DFT results

Crystal & Space group & System & Theory & Remark & Result \\
\hline
a-Ga-Zn-O (cation ratio Ga:Zn = 5:1) & - & O atom (neighbours Ga at 1.82 Å (which has 4 O), Ga at 1.84 Å (3 O), Ga at 1.88 Å (5 O); 2.59 Å from the defect) at an O vacancy holding two H (charge 0; as two H on metals; the missing O was bonded to 3 Ga; nearest metals Ga at 1.7 Å, Ga at 1.9 Å, Ga at 2.3 Å, Ga at 3.3 Å and Ga at 3.4 Å) & HSE06 ΔSCF on r2SCAN geometries & not checked against measurements; a learned potential made the glass & XPS chemical shift ΔE_b of the O 1s level relative to its mean in the defect-free film 0.05 eV \\
amorphous Al2O3 on amorphous InGa3Zn2O8 & - & added O atom (bonded to 1 Ga at 1.89 Å, 1 Zn at 2.02 Å and 2 In at 2.20 to 2.36 Å; 6.4 Å into the amorphous InGa3Zn2O8 from the interface) at interstitial O (charge 0; 6.4 Å into the amorphous InGa3Zn2O8 from the interface) in a stack & r2SCAN ΔSCF on HSE06 geometries & atoms' shifts narrowly missed their lab check; one small model of the interface; includes a wider rearrangement of the stack; atoms move off their sites & O 1s core-electron binding energy shift (ΔCEBE), zeroed at the interior average of the amorphous InGa₃Zn₂O₈ film without the defect -0.08 eV \\
m-O₂Zr & - & F substituting for O next to Ca substituting for Zr, charge -1, on the O site with 3 Zr at 2.05 to 2.16 Å, atom: O with 2 Zr at 1.96 to 2.07 Å and 1 Ca at 2.20 Å, 2.2 Å from the defect & PBEsol ΔSCF on r2SCAN geometries & such values missed their lab check & oxygen 1s core-electron binding energy minus its value at the same site in the defect-free lattice -0.58 eV; ΔE_B(O 1s) relative to the perfect-crystal O site average -0.81 eV \\
non-crystalline HfO₂ layer over a non-crystalline SiO₂ underlayer & - & O atom (bonded to 1 H at 0.98 Å, 1 Si at 1.66 Å and 1 Hf at 2.35 Å; bonded to the added H; 0.7 Å into the amorphous SiO2 from the interface) at interstitial H (charge +1; 0.9 Å into the amorphous SiO2 from the interface) in a stack & PBEsol ΔSCF on HSE06 geometries & atoms' shifts narrowly missed their lab check; one small model of the interface; includes this model's interface dipole & O 1s core-electron binding energy shift (ΔCEBE), zeroed at the interior average of the amorphous HfO₂ film without the defect 2.86 eV; initial-state component of the O 1s binding-energy shift, referenced to the average peak position inside the pristine a-HfO₂ 1.48 eV; final-state contribution to the O 1s core-level shift relative to the mean line inside defect-free amorphous HfO₂ 1.38 eV \\
amorphous In-Ga-Zn oxide (In:Ga:Zn = 3:2:1) & - & O atom (neighbours Ga at 1.84 Å (which has 4 O), Ga at 1.86 Å (4 O), Zn at 2.13 Å (4 O), In at 2.62 Å (6 O)), defect-free, quenched sample 3 & HSE06 ΔSCF on r2SCAN geometries & not checked against measurements; a learned potential made the glass & XPS chemical shift ΔE_b of the O 1s level relative to its mean in the defect-free film 0.54 eV \\
amorphous In-Ga-Zn-O (In:Ga:Zn = 2:3:1) & - & O atom (neighbours Ga at 1.96 Å (which has 5 O), Zn at 2.06 Å (5 O), In at 2.11 Å (5 O), In at 2.32 Å (5 O); 2.42 Å from the defect) at an O vacancy (charge +2; the missing O was bonded to 2 In, 1 Ga and 1 Zn; nearest metals In at 2.1 Å, Ga at 2.2 Å, In at 2.3 Å, Zn at 2.6 Å and In at 3.2 Å) & r2SCAN ΔSCF & not checked against measurements; a learned potential made the glass; without the cell's charged background, about 0.2 eV higher per unit of positive charge & XPS chemical shift ΔE_b of the O 1s level relative to its mean in the defect-free film 0.55 eV \\
amorphous HfO2 on amorphous In2O3 & - & O atom (bonded to 4 In at 2.16 to 2.27 Å; 2.8 Å from the defect's centre; 4.8 Å into the amorphous In2O3 from the interface) at an O vacancy with added 2 F (charge 0; 5.5 Å into the amorphous In2O3 from the interface) in a stack & PBEsol ΔSCF on HSE06 geometries & atoms' shifts narrowly missed their lab check; one small model of the interface; includes a wider rearrangement of the stack & O 1s BE shift vs. the same atom without the defect 0.21 eV; O 1s initial-state shift referenced to the same atom without the defect 0.22 eV; final-state term of ΔE_B(O 1s) relative to the same atom in the defect-free model -0.01 eV \\
bare TiN(100) & - & O atom (in CO; bonded to C) of the adsorbed product of the step CCTBA → CO* + C11H10Co2O5* (CCTBA dissociates at its Co-C bond), coverage 0.86 per nm² & RPBE ΔSCF on r2SCAN+rVV10 geometries & not checked against measurements; the product may have lower forms & ΔE_B(O 1s) + Φ(adsorbate-free surface), relative to gaseous Co2(CO)6(HC≡CtBu), O bonded to C -3.56 eV \\
a-Ga-Zn-O (cation ratio Ga:Zn = 2:1) & - & O atom (neighbours Ga at 1.85 Å (which has 3 O), Ga at 1.92 Å (5 O), Ga at 1.99 Å (5 O); 3.5 Å from the defect) at an O vacancy holding one H (charge -1; as H on metal; the missing O was bonded to 2 Ga and 2 Zn; nearest metals Ga at 1.8 Å, Zn at 2.1 Å, Zn at 2.1 Å, Ga at 2.4 Å and Ga at 3.3 Å) & LAK ΔSCF on r2SCAN geometries & not checked against measurements; a learned potential made the glass; metals trap two of the electrons; includes a lasting rearrangement of the glass; without the cell's charged background, about 0.2 eV higher per unit of positive charge & XPS chemical shift ΔE_b of the O 1s level relative to its mean in the defect-free film -0.85 eV \\
amorphous phase of InGaZnO₄ (3 K/ps quench) & - & O atom (neighbours Zn at 1.90 Å (which has 5 O), Zn at 2.00 Å (4 O), In at 2.13 Å (5 O); 2.42 Å from the defect) at an O vacancy with one H 2.4 Å away (charge -1; as H on metal; the missing O was bonded to 2 Ga and 1 Zn; the metals nearest to the vacant site are Zn at 1.4 Å, Ga at 1.4 Å, Ga at 2.0 Å, Zn at 3.4 Å and Zn at 3.7 Å) & HSE06 ΔSCF on r2SCAN geometries & not checked against measurements; a learned potential made the glass; it may ionize in a larger cell; metals trap two of the electrons, and in HSE06 such forms are almost never as stable as charge +1; without the cell's charged background, about 0.2 eV higher per unit of positive charge & XPS chemical shift ΔE_b of the O 1s level relative to its mean in the defect-free film -1.24 eV \\
amorphous In-Ga oxide (In:Ga = 1:2) & - & O atom (of a hydroxyl; neighbours Ga at 1.92 Å (which has 4 O), In at 2.13 Å (6 O); H at 0.976 Å; 0.98 Å from the defect) at interstitial H (charge +1; as a hydroxyl; nearest metals Ga at 2.5 Å, In at 2.6 Å, Ga at 2.7 Å, Ga at 2.8 Å and In at 3.2 Å) & LAK ΔSCF on r2SCAN geometries & a learned potential made the glass; without the cell's charged background, about 0.2 eV higher per unit of positive charge & XPS chemical shift ΔE_b of the O 1s level relative to its mean in the defect-free film 1.79 eV \\
hexagonal GeO₂ & - & Ge vacancy next to F substituting for O, charge -3, atom: O with 2 Ge at 1.75 to 1.90 Å, part of the defect & PBEsol ΔSCF on r2SCAN geometries & such values missed their lab check; an unsure alignment & O 1s core-level shift relative to the perfect crystal -2.84 eV \\
amorphous Ga2O3 & - & O atom (neighbours Ga at 1.79 Å (which has 4 O), Ga at 1.82 Å (5 O)), defect-free, quenched sample 6 & HSE06 ΔSCF on r2SCAN geometries & not checked against measurements; a learned potential made the glass & XPS chemical shift ΔE_b of the O 1s level relative to its mean in the defect-free film -0.84 eV \\
SiO₂/GaN structure with polar interfaces & - & O atom (bonded to 3 Si at 1.74 to 1.97 Å; 2.3 Å from the defect's centre; 1.4 Å into the amorphous SiO2 from the interface at the N face (000-1) of GaN) at an O vacancy (charge 0; 2.7 Å into the amorphous SiO2 from the interface at the N face (000-1) of GaN) in a stack & r2SCAN ΔSCF on HSE06 geometries & atoms' shifts narrowly missed their lab check; one small model of the interface & O 1s BE shift vs. the same atom without the defect 1.23 eV \\
amorphous Al₂O₃ layer on beta-Ga₂O₃(2̄01) & - & O atom (bonded to 3 Ga at 1.89 to 1.93 Å; 2.5 Å from the defect's centre; 6.1 Å into the β-Ga2O3 from the other interface) at an O vacancy (charge +2; 6.0 Å into the β-Ga2O3 from the interface) in a stack & r2SCAN ΔSCF on HSE06 geometries & atoms' shifts narrowly missed their lab check; one small model of the interface; the glass has partly ordered & shift in O 1s binding energy relative to the average O 1s line in pristine β-Ga₂O₃ 0.83 eV \\
a-In-Zn-O (cation ratio In:Zn = 1:3) & - & O atom (neighbours Zn at 1.92 Å (which has 4 O), Zn at 1.93 Å (4 O), Zn at 1.97 Å (4 O), Zn at 1.97 Å (3 O); 2.5 Å from the defect) at an O vacancy with one H 2.4 Å away (charge -1; as H on metal; the missing O was bonded to 1 In and 3 Zn; the metals nearest to the vacant site are In at 1.7 Å, Zn at 1.8 Å, Zn at 2.0 Å, Zn at 2.3 Å and In at 3.3 Å) & LAK ΔSCF on r2SCAN geometries & not checked against measurements; a learned potential made the glass; it may ionize in a larger cell; metals trap two of the electrons, and in HSE06 such forms are almost never as stable as charge +1; without the cell's charged background, about 0.2 eV higher per unit of positive charge & XPS chemical shift ΔE_b of the O 1s level relative to its mean in the defect-free film -0.47 eV \\
amorphous In-Ga-Zn oxide (In:Ga:Zn = 2:1:2) & - & O atom (of a hydroxyl; neighbours Ga at 1.92 Å (which has 4 O), In at 2.15 Å (6 O); H at 0.989 Å; 0.99 Å from the defect) at an O vacancy holding two H (charge +2; as one H on metal and a hydroxyl; the missing O was bonded to 1 In, 1 Ga and 1 Zn; nearest metals Ga at 1.7 Å, In at 2.3 Å, Zn at 2.4 Å, In at 3.3 Å and Zn at 3.4 Å) & HSE06 ΔSCF on r2SCAN geometries & a learned potential made the glass; without the cell's charged background, about 0.2 eV higher per unit of positive charge & XPS chemical shift ΔE_b of the O 1s level relative to its mean in the defect-free film 1.72 eV \\
amorphous In-Ga-Zn oxide (In:Ga:Zn = 10:1:1) & - & O atom (neighbours In at 2.03 Å (which has 5 O), In at 2.03 Å (6 O), In at 2.12 Å (5 O); 3.04 Å from the defect) at interstitial H (charge -1; as H on metal; nearest metals In at 1.7 Å, Zn at 2.2 Å, Ga at 3.0 Å, In at 3.1 Å and In at 3.5 Å) & r2SCAN ΔSCF & not checked against measurements; a learned potential made the glass; usually not the lowest form at this charge; includes a lasting rearrangement of the glass; without the cell's charged background, about 0.2 eV higher per unit of positive charge & XPS chemical shift ΔE_b of the O 1s level relative to its mean in the defect-free film -0.43 eV \\
SiO₂/Al₀.₂₅Ga₀.₇₅N structure with polar interfaces & - & O atom (bonded to 1 Si at 1.60 Å and 1 Ga at 1.81 Å with an angle of 120°; 3.1 Å from the defect's centre; 0.9 Å into the amorphous SiO2 from the interface at the metal face (0001) of Al0.25Ga0.75N) at a Ga dangling bond (backed by three N) (charge 0; spin moment 1 μB; 0.5 Å into the Al0.25Ga0.75N from the interface at the metal face (0001) of Al0.25Ga0.75N) in a stack & r2SCAN ΔSCF on HSE06 geometries & atoms' shifts narrowly missed their lab check; one small model of the interface; the mean of any spin-split line & O 1s BE shift vs. the same atom without the defect -0.01 eV \\
amorphous ZrO2 on amorphous Al2O3 & - & O atom (bonded to 3 Zr at 1.99 to 2.12 Å; 2.6 Å from the defect's centre; 1.5 Å into the amorphous ZrO2 from the interface) at an O vacancy (charge +2; 1.9 Å into the amorphous ZrO2 from the interface) in a stack & PBEsol ΔSCF on HSE06 geometries & atoms' shifts narrowly missed their lab check; one small model of the interface; includes a wider rearrangement of the stack; atoms move off their sites; the defect has rebonded away from its first site & O 1s core-electron binding energy shift (ΔCEBE), zeroed at the interior average of the amorphous ZrO₂ film without the defect 0.59 eV; initial-state component of the O 1s binding-energy shift, referenced to the average peak position inside the pristine a-ZrO₂ 0.36 eV; final-state contribution to the O 1s core-level shift relative to the mean line inside defect-free amorphous ZrO₂ 0.23 eV \\
a-In-Zn-O (cation ratio In:Zn = 5:1) & - & O atom (of a hydroxyl; neighbours In at 2.15 Å (which has 5 O), In at 2.23 Å (5 O), In at 2.44 Å (6 O); H at 0.983 Å; 0.98 Å from the defect) at interstitial H (charge +1; as a hydroxyl; nearest metals In at 2.6 Å, In at 2.8 Å, In at 2.9 Å, In at 2.9 Å and In at 3.1 Å) & r2SCAN ΔSCF & a learned potential made the glass; without the cell's charged background, about 0.2 eV higher per unit of positive charge & XPS chemical shift ΔE_b of the O 1s level relative to its mean in the defect-free film 1.76 eV \\
SiO2 on Si(001) & - & O atom (bonded to 1 Si at 1.60 Å and 1 Al at 1.67 Å with an angle of 140°; bonded to the added Al; 3.7 Å into the amorphous SiO2 from the interface) at a Si dangling bond (backed by three O) with Al in place of the Si (charge 0; 3.2 Å into the amorphous SiO2 from the interface) in a stack & HSE06 ΔSCF & atoms' shifts narrowly missed their lab check; one small model of the interface & O 1s BE shift vs. the same atom without the defect -0.34 eV \\
fluorine-passivated Si(100)-2×1 surface with a single F on every dimer atom & - & O atom (in O2Ru; bonded to Ru, and to Si of the surface) of reacted RuO4 (split into O2Ru (on Si) and 2 × O (on Si)), adsorption density 0.85 nm⁻² & PBEsol ΔSCF on r2SCAN+rVV10 geometries & not checked against measurements; other products may be lower; less sure, as electrons probably drifted into a level that the hole pulls down & O 1s BE shift (reference: O attached to Ru in RuO₄ vapor) -2.34 eV \\
4H-SiC(112̄0)/SiO₂ interface structure & - & O atom (bonded to 3 Si at 1.67 to 1.79 Å; bonded to the added Si; 1.3 Å into the amorphous SiO2 from the interface) at Si on C's site (charge +2; 0.3 Å into the 4H-SiC from the interface) in a stack & HSE06 ΔSCF & atoms' shifts narrowly missed their lab check; one small model of the interface; includes a wider rearrangement of the stack; atoms move off their sites & O 1s BE shift vs. the same atom without the defect 2.36 eV \\
amorphous In-Ga-Zn-O (In:Ga:Zn = 1:1:4) & - & O atom (of a hydroxyl; neighbours Zn at 1.93 Å (which has 4 O), In at 2.22 Å (7 O); H at 0.965 Å; 0.97 Å from the defect) at interstitial H (charge -1; as a hydroxyl; nearest metals Zn at 2.5 Å, In at 2.6 Å, Zn at 2.9 Å, In at 2.9 Å and Zn at 3.4 Å) & HSE06 ΔSCF on r2SCAN geometries & a learned potential made the glass; metals trap two of the electrons, and in HSE06 such forms are almost never as stable as charge +1; includes a lasting rearrangement of the glass; without the cell's charged background, about 0.2 eV higher per unit of positive charge & XPS chemical shift ΔE_b of the O 1s level relative to its mean in the defect-free film 1.25 eV \\
a-Ga-Zn-O (cation ratio Ga:Zn = 1:1) & - & O atom (neighbours Ga at 1.92 Å (which has 4 O), Zn at 2.00 Å (4 O), Zn at 2.01 Å (4 O), Zn at 2.15 Å (4 O); 3.04 Å from the defect) at an O vacancy (charge 0; the missing O was bonded to 2 Ga and 1 Zn; nearest metals Ga at 1.7 Å, Zn at 1.9 Å, Ga at 2.9 Å, Ga at 3.0 Å and Ga at 3.6 Å) & r2SCAN ΔSCF & not checked against measurements; a learned potential made the glass; includes a lasting rearrangement of the glass & XPS chemical shift ΔE_b of the O 1s level relative to its mean in the defect-free film 0.34 eV \\
amorphous In-Ga-Zn-O (In:Ga:Zn = 2:1:3) & - & O atom (of a hydroxyl; neighbours Zn at 2.01 Å (which has 5 O), Zn at 2.01 Å (4 O), Zn at 2.02 Å (4 O); H at 0.971 Å; 0.97 Å from the defect) at interstitial H (charge +1; as a hydroxyl; nearest metals Zn at 2.2 Å, Zn at 2.4 Å, Zn at 2.4 Å, Zn at 2.5 Å and Zn at 3.2 Å) & HSE06 ΔSCF on r2SCAN geometries & a learned potential made the glass; includes a lasting rearrangement of the glass; without the cell's charged background, about 0.2 eV higher per unit of positive charge & XPS chemical shift ΔE_b of the O 1s level relative to its mean in the defect-free film 1.42 eV \\
HfO₂/SiO₂ dielectric stack on the (001) surface of Si₀.₅Ge₀.₅ constrained in plane to the Si lattice constant & - & O atom (bonded to 2 Si at 1.61 to 1.64 Å with an angle of 124°; 2.4 Å into the amorphous SiO2 from the SiO2/HfO2 interface nearest the channel's lower face) in a stack & HSE06 ΔSCF & atoms' shifts narrowly missed their lab check; one small model of the interface; the alloy is an ordered stand-in & O 1s binding energy shift with respect to the average peak position within the amorphous SiO₂ on the upper surface of the channel -0.28 eV \\
non-crystalline HfO₂ on top of a single WS₂ monolayer & - & O atom (bonded to 3 Hf at 1.99 to 2.08 Å; 4.4 Å from the defect's centre; 4.1 Å into the amorphous HfO2 from the other interface) at an O vacancy (charge 0; 6.2 Å into the amorphous HfO2 from the interface) in a stack & HSE06 ΔSCF on HSE06+D3(BJ) geometries & atoms' shifts narrowly missed their lab check; one small model of the interface & O 1s BE shift vs. the same atom without the defect -0.04 eV \\
amorphous In-Ga-Zn oxide (In:Ga:Zn = 3:1:2) & - & O atom (neighbours Zn at 2.03 Å (which has 3 O), In at 2.15 Å (5 O), Zn at 2.16 Å (4 O), In at 2.26 Å (5 O); 2.55 Å from the defect) at an O vacancy holding one H (charge -1; as H on metal; the missing O was bonded to 1 In and 3 Zn; nearest metals Zn at 1.7 Å, Zn at 1.9 Å, In at 2.0 Å, Zn at 2.1 Å and Zn at 3.3 Å) & LAK ΔSCF on r2SCAN geometries & not checked against measurements; a learned potential made the glass; it may ionize in a larger cell; metals trap two of the electrons, and in HSE06 such forms are almost never as stable as charge +1; without the cell's charged background, about 0.2 eV higher per unit of positive charge & XPS chemical shift ΔE_b of the O 1s level relative to its mean in the defect-free film -0.34 eV \\
cubic Y2O3 & Ia-3 & F on O's site next to Si on Y's site, charge +2, on the Y site with 6 O at 2.25 to 2.33 Å, atom: O with 1 Si at 1.69 Å and 3 Y at 2.42 to 2.54 Å, 1.7 Å from the defect & HSE06 ΔSCF on r2SCAN geometries & such values missed their lab check & O 1s core-level shift relative to the perfect crystal 1.77 eV \\
non-crystalline Al₂O₃ layer over a non-crystalline In₃GaZn₂O₈ underlayer & - & O atom (bonded to 3 Al at 1.75 to 1.86 Å; 2.6 Å from the defect's centre; 4.9 Å into the amorphous Al2O3 from the interface) at an O vacancy with added H (charge +3; 4.7 Å into the amorphous Al2O3 from the interface) in a stack & r2SCAN ΔSCF on HSE06 geometries & atoms' shifts narrowly missed their lab check; one small model of the interface; includes a wider rearrangement of the stack; atoms move off their sites; the passivant doesn't stay bonded at the defect & O 1s core-electron binding energy shift (ΔCEBE), zeroed at the interior average of the amorphous Al₂O₃ film without the defect 1.42 eV \\